Simulation summary

Within r2SCAN, GaAs, doped with 10^18.45 cm⁻³ Zn, grown at 600 °C with anion share 0.45 and 10^−1 bar of hydrogen, annealed at 550 °C is found to have a log₁₀ of the hole density in cm⁻³ of 18.45 and a supersaturation (μ − μ_sat) of -0.709 eV. Ba2CuSi (space group Cmcm) was studied in r²SCAN, where its computed band gap equals 0.00 eV.